First-principles data

Calculations on a tellurium-for-oxygen substitution (TeO) in monoclinic ZrO2 (3-coordinate O site, mean O–Zr bond length 2.09 Å, spin-only moments 1 μB (charge +1) and 0 μB (charge 0)) with HSE (remark: it has rearranged away from the named sites; one charge is never the lowest (negative U); the host also self-traps holes; such barriers missed their lab check, and real ones can be far lower) yield a Marcus activation energy for hole capture by the defect in charge state 0 of 0.64 eV.

Calculations on an isolated system of two neutral strontium atoms (lowest-energy state found, with respect to the isolated atoms) with scalar-relativistic CCSD(T) (remark: not checked against measurements) yield an E_int at R = 1 Å of 210.5 eV, an E_int at R = 1.1 Å of 146.1 eV, an E_int at R = 1.2 Å of 102.8 eV, an E_int at R = 1.3 Å of 72.51 eV, an E_int at R = 1.4 Å of 52.12 eV and an E_int at R = 1.5 Å of 38.07 eV.

With RPBE//rev-vdW-DF2, we obtain for adsorbed cyclo-C(CC)CHCHC(CH2)CHCH on the (0001) surface of ruthenium (remark: the same calculation in rev-vdW-DF2 missed its lab check) an energy of formation from CH4(g) and H2(g) of 11.43 eV.

With LAK, we obtain for MgCu2-type YPt2 (geometry optimized at the r²SCAN level) a ρ₀λ product (constant mean free path approximation) of 17.6 ×10⁻¹⁶ Ω m².

With r2SCAN+rVV10, we obtain for a short-circuited RuAl(110)/Hf0.5Zr0.5O2(001)/RuAl(110) capacitor with a ferroelectric Pca2_1 film (6 cation planes thick, ordered alloy, CsCl-type RuAl strained to fit the film, abrupt single-domain model, polarization counted from cubic fluorite, at the interface that the polarization points away from) (remark: not checked against measurements) a film–electrode spacing, measured from the outermost cations to the first electrode plane of 2.72 angstrom, an out-of-plane buckling of the electrode's atomic layer adjacent to the film of 0.29 angstrom, a QTAIM charge per unit area on the closer half of the electrode of 3.93 e/nm², an average net charge on the film's outermost oxygen atoms from Bader analysis of -1.39 e and a Δz_max of the film's O beyond its outermost cations of 1.58 angstrom.

Calculations on the ligand transfer Cl* + Al(CH3)3 → CH3* + AlCl(CH3)2, which hands CH3 to a top Zn atom (originally bonded to 4 Cl) on exposed (100) plane of delta-phase ZnCl2 (1.82 nm² slab cell) with rev-vdW-DF2//r2SCAN+rVV10 (remark: not checked against measurements) yield an adsorption energy of the reactant in the initial state, negative when bound of -0.44 eV, an overall reaction energy, separated reactants to separated products of 0.32 eV, an energy of reaction from the isolated reactants to the adsorbed products, without desorption of -0.12 eV, a desorption energy of the product molecule of 0.44 eV and an energy of the separated products relative to the separated reactants, in the most stable surface configuration found of 0.23 eV.

With r2SCAN with HSE06 band edges + a polaron self-interaction correction, we obtain for an aluminum-for-titanium substitution (AlTi) in rhombohedral BaTiO3 (remark: a charge may not be stable; the host's gap is unsure; the carriers probably lie mostly on the host's atoms; this method missed its lab check) a donor level (+1/0) above Ev of 0.64 eV, a donor ionization energy (+1/0) of 3.32 eV, an acceptor ionization energy (0/-1) of 0.78 eV and an acceptor level (0/-1) below Ec of 3.18 eV.

Calculations on the gas-phase reaction ZrCp2(OiPr)2 → ZrCp2(OH)(OiPr) + propene with ωB97M-V//PBE0-D3(BJ) (remark: not checked against measurements) yield a ΔH‡ (298 K), one step of 263.0 kJ mol⁻¹, a single-step barrier height in Gibbs free energy at 298 K and 1 bar of 260 kJ mol⁻¹, a single-step barrier height in Gibbs free energy at 500 K and 1 bar of 258 kJ mol⁻¹ and a single-step barrier height in Gibbs free energy at 700 K and 1 bar of 256 kJ mol⁻¹.

Calculations on a-Ga-Zn-O (Ga:Zn = 2:1) containing an H_i defect (EF at CBM, ½H2 as reference state, 168-atom structure no. 6) with HISS (remark: a learned potential made the glass; not checked against measurements) yield a formation energy of the energetically most favourable site, charge +1 of 0.15 eV and a formation energy of the charge -1 defect at its most stable site, with only hydrides counted in the -1 state of 0.04 eV.

With r²SCAN, we obtain for the hafnium–boron complex (HfSi–BSi) in β-Si3N4 (charge 0, C1 but nearly Cs symmetry, atom: the defect's B, with 4 N as neighbours) an on-site IFC along the stiffest principal axis (rest of the lattice fixed) of 23.7 eV/Å², an on-site IFC (intermediate axis, other atoms fixed) of 21.3 eV/Å² and a minimum principal value of the onsite force-constant tensor Φii (all other atoms clamped) of 13.1 eV/Å².

With transition-state theory on r2SCAN+rVV10, we obtain for the reaction O-H* + GaMe3 → O-GaMe2* + CH4 (first ligand exchange) on α-cristobalite SiO2(101) surface with a single-silanol density of 4.9 nm⁻² (in-plane supercell area 1.63 nm²) (remark: this method missed its lab check on barriers) a log₁₀ of the first-order rate constant for reaction from the adsorbed state, in s⁻¹, at 300 °C of 7.6 and a log₁₀ of the first-order rate constant for reaction from the adsorbed state, in s⁻¹, at 400 °C of 8.4.

Calculations on Gd-doped polar orthorhombic Hf0.5Zr0.5O2 (Pca2₁) with Gd on 6.25% of cation sites and charge-compensating vacancies on 1.56% of O sites (coherent with the (111) plane of the polar phase at -2% biaxial strain, in its own most stable orientation, one SQS supercell (Hf15Zr15Gd2O63)) with r2SCAN+rVV10 yield an average effective coordination number of Gd of 6.4, a mean bond length at Gd sites of 2.278 angstrom, an average effective coordination number of Hf of 6.7, a mean bond length at Hf sites of 2.118 angstrom, an average effective coordination number of Zr of 6.6 and a mean bond length at Zr sites of 2.129 angstrom.